As dangling bond (back-bonded to two Ga and one In) with added F near the Al2O3/In0.5Ga0.5As(110) interface, 1.0 Å deep in In0.5Ga0.5As from interface 2, the bottom (110) face of In0.5Ga0.5As in contact with Al2O3 | HISS (remark: one site in one model; a metastable level in HSE06; a lower structure may be missing; the passivant doesn't stay bonded at the defect; the defect moves or rebonds away from this site; its depth differs with its charge; the same calculation in HSE06 missed its lab check) | trap energy E_T − E_V for the -1/-2 transition, with respect to the In0.5Ga0.5As valence band: 0.36 eV